First-principles data

## Ga3SbN4 (space group Cm, #8)
r²SCAN results
V/N: 12.8 Å³/atom

## AuCoVY (space group Amm2, #38), at 10 GPa
GGA-PBE results
lattice parameter a: 4.318 Å
length of lattice vector b: 3.116 Å
c: 10.30 Å
calculated density: 9.483 g/cm^3
mean nearest-neighbor separation: 2.470 Å
minimum first-shell distance around V: 2.290 Å